According to r2SCAN, an O atom (neighbours Zn at 1.79 Å (which has 3 O), In at 2.09 Å (5 O), In at 2.26 Å (5 O); 3.45 Å from the defect) at an O vacancy (charge +1; the missing O was bonded to 2 In and 1 Zn; nearest metals In at 2.0 Å, In at 2.5 Å, Zn at 2.7 Å, Ga at 3.3 Å and In at 3.6 Å) in InGaZnO4 in a low-density amorphous state at 4.75 g/cm³ (remark: a learned potential made the glass; this form is never the stable one in HSE06) has an atomic s spin population ρ_s in the PAW sphere of 0.005 electrons and an atomic p spin population (PAW sphere) of 0.087 electrons.